Simulation summary

single-silanol α-cristobalite SiO₂(101) (4.9 nm⁻²) dosed with 2.5 nm⁻² HF, one impact of a neutral 50 eV Ar atom, incident along the normal, on a line that passes 1.30 Å from O 1.1 Å below the top and 0.26 Å from Si 2.1 Å below the top, slab at 0 K, depths below the host's highest atom, negative above it by r2SCAN molecular dynamics (remark: one trajectory, not a mean) -> kinetic energy of the impinging particle at a simulation time of 26.2 fs 35.60 eV, kinetic energy of the impinging particle at a simulation time of 32.1 fs 10.23 eV, kinetic energy of the impinging particle at a simulation time of 50.3 fs 2.30 eV, kinetic energy of the impinging particle at a simulation time of 128.3 fs 1.09 eV, kinetic energy of the impinging particle at a simulation time of 208.8 fs 1.10 eV, kinetic energy of the impinging particle at a simulation time of 262.2 fs 1.08 eV
adsorbate-free Cu(100), one impact of a neutral 25 eV Ar atom, incident along the normal, aimed at a point 0.1 Å from the highest Cu atom, on a line that passes 0.10 Å from Cu at the top and 1.69 Å from Cu 1.8 Å below the top, slab at 0 K, depths below the host's highest atom, negative above it by r2SCAN molecular dynamics (remark: one trajectory, not a mean) -> kinetic energy of the impinging particle at a simulation time of 45.6 fs 2.66 eV, kinetic energy of the impinging particle at a simulation time of 63.2 fs 2.98 eV, kinetic energy of the impinging particle at a simulation time of 79.6 fs 3.03 eV, kinetic energy of the impinging particle at a simulation time of 95.6 fs 3.05 eV
Si(111)-H (one H per top Si atom) with Cl substituted for H at 5.2 nm⁻², one impact of a neutral 50 eV Ar atom, incident along the normal, aimed at a point 0.1 Å from the highest Si atom, on a line that passes 0.10 Å from H 1.5 Å above the top and 0.10 Å from Si at the top, slab at 0 K, depths below the host's highest atom, negative above it by r2SCAN molecular dynamics (remark: one trajectory, not a mean) -> kinetic energy of the impinging particle at a simulation time of 0.8 fs 50.02 eV, kinetic energy of the impinging particle at a simulation time of 5 fs 49.92 eV, kinetic energy of the impinging particle at a simulation time of 9.2 fs 48.95 eV, kinetic energy of the impinging particle at a simulation time of 13.4 fs 44.17 eV, kinetic energy of the impinging particle at a simulation time of 17.3 fs 32.85 eV, kinetic energy of the impinging particle at a simulation time of 18.2 fs 30.11 eV
a-Si₃N₄ with F and NH (rearranged structure), one impact of a neutral 50 eV Ar atom, incident at 75° from the normal, on a line that passes 0.80 Å from H 0.7 Å above the top and 1.53 Å from N at the top, slab at 0 K, depths below the host's highest atom, negative above it by r2SCAN molecular dynamics (remark: one trajectory, not a mean; a learned potential made the glass) -> kinetic energy of the impinging particle at a simulation time of 0.8 fs 50.03 eV, kinetic energy of the impinging particle at a simulation time of 5 fs 49.94 eV, kinetic energy of the impinging particle at a simulation time of 9.2 fs 49.15 eV, kinetic energy of the impinging particle at a simulation time of 13.5 fs 45.59 eV, kinetic energy of the impinging particle at a simulation time of 18.2 fs 40.38 eV, kinetic energy of the impinging particle at a simulation time of 22.9 fs 39.29 eV
bare Mo(110), one impact of a neutral 50 eV Ar atom, incident at 55° from the normal, on a line that passes 1.28 Å from Mo at the top and 1.59 Å from Mo at the top, slab at 0 K, depths below the host's highest atom, negative above it by r2SCAN molecular dynamics (remark: one trajectory, not a mean) -> kinetic energy of the impinging particle at a simulation time of 104.7 fs 42.09 eV
adsorbate-free W(110), one impact of a neutral 50 eV Ar atom, incident at 55° from the normal, on a line that passes 1.26 Å from W at the top and 1.01 Å from W at the top, slab at 0 K, depths below the host's highest atom, negative above it by r2SCAN molecular dynamics (remark: one trajectory, not a mean) -> kinetic energy of the impinging particle at a simulation time of 26.1 fs 47.55 eV, kinetic energy of the impinging particle at a simulation time of 30.4 fs 43.57 eV, kinetic energy of the impinging particle at a simulation time of 40.1 fs 36.42 eV, kinetic energy of the impinging particle at a simulation time of 46.3 fs 26.65 eV, kinetic energy of the impinging particle at a simulation time of 50.8 fs 32.64 eV, kinetic energy of the impinging particle at a simulation time of 65.3 fs 38.79 eV
hydroxylated monoclinic HfO₂(1̄11) with 2.3 singly coordinated and 2.3 bridging OH per nm², after OH-for-F exchange at 4.6 per nm², one impact of a neutral 50 eV Ar atom, incident along the normal, aimed at a point 0.1 Å from the highest Hf atom, on a line that passes 1.88 Å from F 0.6 Å above the top and 0.10 Å from Hf 0.4 Å below the top, slab at 0 K, depths below the host's highest atom, negative above it by r2SCAN molecular dynamics (remark: the pseudopotentials make the closest collision's repulsion too high; one trajectory, not a mean) -> kinetic energy of the impinging particle at a simulation time of 26.8 fs 12.97 eV, kinetic energy of the impinging particle at a simulation time of 33.7 fs 21.32 eV, kinetic energy of the impinging particle at a simulation time of 40.1 fs 21.65 eV, kinetic energy of the impinging particle at a simulation time of 46.4 fs 21.69 eV
clean TiN(100) surface, one impact of a neutral 5 eV Cl atom, incident along the normal, aimed at a point 0.1 Å from the highest Ti atom, on a line that passes 0.10 Å from Ti 0.2 Å below the top and 0.10 Å from N 2.2 Å below the top, slab at 0 K, depths below the host's highest atom, negative above it by r2SCAN molecular dynamics (remark: the total energy wasn't well conserved; one trajectory, not a mean) -> kinetic energy of the impinging particle at a simulation time of 1.3 fs 7.80 eV, kinetic energy of the impinging particle at a simulation time of 10.8 fs 8.41 eV, kinetic energy of the impinging particle at a simulation time of 20 fs 8.38 eV, kinetic energy of the impinging particle at a simulation time of 31.2 fs 0.55 eV, kinetic energy of the impinging particle at a simulation time of 39.2 fs 1.27 eV, kinetic energy of the impinging particle at a simulation time of 57 fs 2.24 eV